DFT results

compound  space group  system  theory  result  experiment
orthorhombic Ag6GaSn  #25  -  PET-MAD-S 1.6 (machine-learned potential)  lowest optical phonon at the zone centre (negative if imaginary) 59.55 cm⁻¹  -
tetragonal Ti2V2Mn2FeCo  #99  +2% axial strain in the [001] direction  DFT-PBEsol  density of states within about 0.2 eV of the Fermi level 0.636 states/eV per atom; spin polarisation near the Fermi level 29.53 %; largest spin moment on one atom 0.578 μB; energy relative to the unstrained cell 4.465 meV/atom; uniaxial stress, positive in tension 6.118 GPa  -
hexagonal tungsten(IV) sulfide  #194  -2.4% axial strain in the [11-20] direction  B3PW91  computed band gap 1.87 eV  unstrained WS2 (2H, P63/mmc): band gap 1.35 eV (bulk)
rhombohedral octalithium plumbate  #148  -0.8% axial strain in the [0001] direction  DFT-PBE  computed band gap 2.66 eV  -